DFT results

Task: estimate the r2SCAN result for an O atom (bonded to 1 In and 4 Zn; 3.11 Å from the defect) at an O vacancy with one H 3.9 Å away (charge -1; as H on metal; the missing O was bonded to 1 In and 3 Zn; the metals nearest to the vacant site are Zn at 1.5 Å, Zn at 1.7 Å, Zn at 1.8 Å, Zn at 2.6 Å and Zn at 2.9 Å) in amorphous In-Zn oxide (In:Zn = 1:3) (remark: such values missed their lab check; a learned potential made the glass; metals trap two of the electrons, and in HSE06 such forms are almost never as stable as charge +1).
Answer: nuclear quadrupole coupling constant C_Q of ¹⁷O 2.10 MHz and electric field gradient asymmetry parameter 0.62

Q: What does PBE0-D3(BJ) on r2SCAN+rVV10 geometries give for the reaction La-O + H2 → La-H + H-O of one molecule with one La-O bond in LaAlO3 with an amorphous structure (at one 2.64 Å bond picked as typical, with the attacked La bonded to 7 O, and the leaving O to 2 Al and 1 La at angles of 92° and 113° to the bond) (remark: not checked against measurements; a learned potential made the glass; other bonds change too; the search is unsure in glasses with a metal)?
A: The reactant complex energy with respect to the isolated molecule and the empty glass is 0.11 eV.

Task: estimate the DD-r2SCAN result for substitutional Ag on the Zn site next to a Zn vacancy defect (Ag_Zn–Vac_Zn) in zincite (zinc oxide) (net spin 1 μB at charge -2 and 0 μB at charge -3) (remark: the pair isn't bound at some charges; other motions may carry the capture; such barriers missed their lab check, and real ones can be far lower).
Answer: Marcus activation energy for hole capture by the defect in charge state -3 0.67 eV

Task: estimate the transition-state theory on r2SCAN+rVV10 result for C/Al(100) (single adatom) (remark: this method missed its lab check on barriers; the prefactor is assumed, and may be tenfold off).
Answer: hopping rate per path in the easiest direction at 25 °C 0.0020 s⁻¹, hopping rate per path in the easiest direction at 100 °C 3.3 s⁻¹, hopping rate per path in the easiest direction at 250 °C 16000 s⁻¹ and hopping rate per path in the easiest direction at 400 °C 1.9e+06 s⁻¹

Task: estimate the HSE06 on r2SCAN geometries result for an O atom (bonded to 3 Ga at 1.84 to 1.97 Å) (the higher in coupling of 2 such) in amorphous Ga2O3 (defect-free, quenched sample 7) (remark: such values missed their lab check; a learned potential made the glass).
Answer: nuclear quadrupole coupling constant C_Q of ¹⁷O 5.88 MHz

Task: estimate the r2SCAN+rVV10 result for diamond(100)-(2×1), with one H on each dimer atom, after replacing 4.0 H per nm² by Br (1.01 nm² cell).
Answer: mean net atomic charge (Bader) of added Br with 1 C neighbours -0.18 e and ⟨d(Br–C)⟩ for added Br bonded to 1 C 1.991 Å

Q: What does r2SCAN give for interstitial Mo in rhombohedral BaTiO3 [R3m]?
A: The shortest Mo–O bond length, q = +2 is 2.03 Å and the shortest Mo–O bond length, q = +1 is 2.07 Å.

Task: estimate the PBEsol on r2SCAN+rVV10 geometries result for a free-standing (110)-cut membrane of rutile-structured SnO2 (P42/mnm) comprising 6 cationic layers (2×1 cell, bare, doped with 2 Ga for Sn and 1 O vacancy per 43 Å² cell, dopants in the outermost cation layer) (remark: not checked against measurements).
Answer: solution energy (taking up β-Ga2O3 and giving off rutile SnO2) 0.269 eV per Ga and change in E_vac(dopant side) − E_vac(far side) due to doping 0.10 eV